crystal  system  theory  remark  result
non-crystalline In–Ga–Zn oxide with [In]:[Ga]:[Zn] = 1:3:2  Ga atom (bonded to 4 O; 3.69 Å from the defect) at an O vacancy holding one H (charge +1; as H on metal; the missing O was bonded to 2 Ga and 1 Zn; nearest metals Ga at 1.9 Å, Zn at 1.9 Å, Ga at 2.4 Å, Ga at 3.7 Å and Zn at 3.9 Å)  LAK on r²SCAN geometries  such values missed their lab check; a learned potential made the glass  ⁷¹Ga C_Q -24.6 MHz
InGaZnO₄ quenched into the amorphous state at 270 K ps⁻¹  Ga atom (bonded to 4 O; 3.24 Å from the defect) at interstitial H (charge -1; as H on metal; nearest metals In at 1.7 Å, Zn at 3.0 Å, Ga at 3.2 Å, Zn at 3.4 Å and Zn at 3.5 Å)  r2SCAN  such values missed their lab check; a learned potential made the glass; usually not the lowest form at this charge  ⁷¹Ga C_Q 14.7 MHz; electric-field-gradient (EFG) asymmetry η 0.48
amorphous Ga2O3  Ga atom (bonded to 5 O; to 4 O without the defect; 2.91 Å from the defect) at interstitial H (charge -1; as H on metal; nearest metals Ga at 1.5 Å, Ga at 1.9 Å, Ga at 2.9 Å, Ga at 3.2 Å and Ga at 3.3 Å)  r2SCAN  such values missed their lab check; a learned potential made the glass; usually not the lowest form at this charge  ⁷¹Ga C_Q 11.4 MHz; electric-field-gradient (EFG) asymmetry η 0.24
non-crystalline In–Ga–Zn oxide with [In]:[Ga]:[Zn] = 5:1:3  Ga atom (bonded to 4 O at 1.80 to 1.86 Å), quenched structure 2, no defects  HSE06 on r²SCAN geometries  such values missed their lab check; a learned potential made the glass  ⁷¹Ga C_Q 13.4 MHz
non-crystalline In–Ga–Zn oxide with [In]:[Ga]:[Zn] = 1:2:1  Ga atom (neighbours O at 1.85, 1.86, 1.88 and 2.28 Å; H at 1.66 Å; nearest metal Ga at 2.87 Å; 1.66 Å from the defect) at an O vacancy holding two H (charge 0; as two H on metals; the missing O was bonded to 1 In, 2 Ga and 1 Zn; nearest metals Zn at 1.9 Å, Ga at 2.0 Å, In at 2.2 Å, Ga at 3.0 Å and Ga at 3.2 Å)  HSE06 on r²SCAN geometries  such values missed their lab check; a learned potential made the glass; includes a lasting rearrangement of the glass  ⁷¹Ga C_Q 9.1 MHz; electric-field-gradient (EFG) asymmetry η 0.56
non-crystalline In–Ga–Zn oxide with [In]:[Ga]:[Zn] = 1:3:6  Ga atom (bonded to 4 O at 1.79 to 1.92 Å), quenched structure 2, no defects  HSE06 on r²SCAN geometries  such values missed their lab check; a learned potential made the glass  ⁷¹Ga C_Q -22.8 MHz
non-crystalline In–Ga–Zn oxide with [In]:[Ga]:[Zn] = 2:2:1  Ga atom (bonded to 4 O; 2.73 Å from the defect) at interstitial H (charge +1; as a hydroxyl; nearest metals In at 2.6 Å, Ga at 2.6 Å, In at 2.7 Å, Ga at 2.7 Å and Ga at 3.0 Å)  LAK on r²SCAN geometries  such values missed their lab check; a learned potential made the glass  ⁷¹Ga C_Q -12.6 MHz